Task: estimate the r2SCAN result for the (10-14) facet of SrNaI3 (space group R-3).
Answer: E_surf 0.16 J/m^2